First-principles data

We ran ωB97X-D3(BJ) on the reactant-side complex in the gas-phase protolytic ligand exchange TiI4 + (CH3)3CNH2 → Ti((CH3)3CNH)I3 + HI (singlet state) and found that its H–I separation for the bond created by the reaction is 2.84 Å and its H-I Mayer bond order (bond formed by the reaction) is 0.00.
When the transition state of the gas-phase protolysis SiH2I2 + N2H4 → SiH2INHNH2 + HI (singlet path) is calculated with ωB97X-D3(BJ), the distance between the H and I atoms of the bond being made is 2.04 Å and the MBO(H···I) for the bond being formed is 0.56.
We ran ωB97X-D3(BJ) on the TS of the protolysis HfI4(g) + N2H4(g) → Hf(NH2NH)I3(g) + HI(g) (on the singlet potential energy surface) and found that its distance between the H and I atoms of the bond being made is 1.76 Å and its MBO(H···I) for the bond being formed is 0.74.
When the TS of the protolysis MoO2I2(g) + N2H4(g) → MoO2(NH2NH)I(g) + HI(g) (S = 0 pathway, step 2 of 2) is calculated with ωB97X-D3(BJ), the H–I separation for the bond created by the reaction is 1.78 Å and the H-I Mayer bond order (bond formed by the reaction) is 0.74.
When the addition reaction MoO2Cl2 + HI → MoO(OH)Cl2I in the gas phase is calculated with ωB97X-D3(BJ), the r(H···I) in the product (cleaved bond) is 2.90 Å, the Mayer bond index for the cleaved H-I bond in the product is 0.00, the new Mo–I bond length in the product is 2.69 Å, the Mayer bond order between the newly bonded Mo and I atoms in the product is 1.04, the new H–O bond length in the product is 0.97 Å and the Mayer bond order between the newly bonded H and O atoms in the product is 0.93.
We ran ωB97X-D3(BJ) on the activated complex of the gas-phase reaction in which SiHCl3 silylates TiI4 to yield Ti(SiCl3)I3 and HI (on the singlet potential energy surface) and found that its distance between the H and I atoms of the bond being made is 1.66 Å and its MBO(H···I) for the bond being formed is 0.73.
We ran ωB97X-D3(BJ) on the pre-reactive complex for HfI4 + Si(OOH)(OSiH3)3 → Hf(OOSi(OSiH3)3)I3 + HI (gas phase) (singlet; second reactant: a molecular model of a hydroperoxide; surface modeled: silica) and found that its H–I separation for the bond created by the reaction is 2.52 Å and its H-I Mayer bond order (bond formed by the reaction) is 0.10.
We ran ωB97X-D3(BJ) on the transition state of the gas-phase silylation MoI4 + SiH4 → Mo(SiH3)I3 + HI (triplet path) and found that its distance between the H and I atoms of the bond being made is 1.65 Å and its MBO(H···I) for the bond being formed is 0.78.